First-principles data

Calculations on Al2CNOSc (R-3m) with DFT-r2SCAN yield a gap slope with pressure of 14.1 meV/GPa, a calculated gap slope with log volume of -2.69 eV, a calculated least direct gap slope with log volume of -4.05 eV and a hydrostatic bulk modulus of 191 GPa.

Calculations on Mg3MnO4 (Pm-3m) with r²SCAN+U shifted to the HSE06 gap yield an onset of direct absorption at 10 per μm of 5.40 eV, a direct absorption at 589 nm of 0.00 per μm and an efficiency of an ideal solar cell 0.5 μm thick by direct absorption of 0.0 %.